When a Ba-on-Nb substitution (Ba<sub>Nb</sub>) in ilmenite-type lithium niobate [R-3, no. 148] (1 in 8) is calculated with DSH, the calculated HOMO-LUMO energy gap ΔE<sub>HL</sub> is 4.206 eV, the net magnetic moment of the simulation cell (spin only) is 3 μB and the largest local magnetic moment (spin contribution) is 0.643 μB.
When the (100) La<sub>4</sub>SnSe<sub>3</sub> surface [I4/mmm, no. 139] (12.3 Å film) is calculated with HISS (remark: doubtful: it includes the strain energy of another functional's geometry), the surface energy is 0.52 J/m2.
We ran r²SCAN+rVV10 on the (11-20) surface of Rh3Co4 [R-3m] (6.5 Å film) and found that its electron work function is 4.48 eV.
When the (110) half-Heusler lithium magnesium nitride surface (3.5 Å film) is calculated with WC (remark: doubtful: it includes the strain energy of another functional's geometry), the surface energy is 1.18 J/m2.
We ran SevenNet-l3i5 (machine-learned potential) on La<sub>4</sub>Ni<sub>5</sub>PtMn<sub>2</sub>Si<sub>8</sub> [I-42m, no. 121] and found that its V/N is 16.5 Å³/atom.
When a P-on-Te substitution (P<sub>Te</sub>) (next to 2 Pt and 1 Sn) in SnPtS<sub>2</sub>Te<sub>2</sub> [Imm2, no. 44] (1 in 8) is calculated with BEEF-vdW, the near-Fermi-level density of states (DOS, window half-width ≈ 0.4 eV) is 0.227 states/eV per atom.
When the (101) Ru<sub>2</sub>Al<sub>3</sub> surface [I4/mmm, no. 139] (12.0 Å film) is calculated with GGA-PBEsol, the surface energy is 2.75 J/m2.
We ran GGA-PBEsol on a neutral Se vacancy defect (Vac<sub>Se</sub>) (next to 1 Hg and 3 Zn) in ordered Hg<sub>0.5</sub>Zn<sub>0.5</sub>Se [Pmn2<sub>1</sub>, no. 31] (32-atom cell, from the pure elements) and found that its defect formation energy is 2.08 eV.